Simulation summary

Within r²SCAN, RhO(PO₄) [C2/c] is found to have a volume of 11.8 Å³ per atom.
the thallium cobalt bromide Tl₂Co₃Br₈ [C2/m] was studied in r2SCAN+U+rVV10, where its energy above hull equals 51 meV/atom, its density equals 5.28 g/cm³ and its formation energy with spin-orbit coupling equals -0.684 eV/atom.
AcFeSbO6 [P-31c] was studied in r2SCAN+U, where its electron density of states mass equals 0.72 m_e, its effective density of conduction states at 300 K equals 1.5e+19 per cm³, its distance to the next conduction band of its spin equals 0.10 eV, its distance to the conduction bottom of the other spin equals 1.50 eV, its hole mass equals 2.5 m_e and its hole density of states mass equals 1.9 m_e.
Ba₆N₃I₂Cl [P-3m1] was studied in r2SCAN+rVV10, where its energy above hull equals 2 meV/atom, its cohesive energy equals 4.09 eV/atom, its density equals 5.34 g/cm³ and its formation energy with spin-orbit coupling equals -1.424 eV/atom.
Nb₂Mo₃ intermetallic [I4/mmm] was studied in r²SCAN, where its mean Bader basin volume (Nb) equals 15.0 Å³ and its mean Bader basin volume (Mo) equals 17.5 Å³.
NiPdGa₂ intermetallic [P2₁] was studied in r²SCAN, where its permittivity at 633 nm (ε1) equals -0.38 and its permittivity at 633 nm (ε2) equals 28.
the strontium bismuth oxide SrBi₂O₄ [R-3m] was studied in r2SCAN+rVV10, where its nearest neighbours (Bi–O) equals 2.01 Å and its nearest neighbours (Sr–O) equals 2.54 Å.
CoAm₂(SO₄)₂(TeO₃)₂ [P-1] was studied in r2SCAN+U, where its volume equals 14.4 Å³ per atom.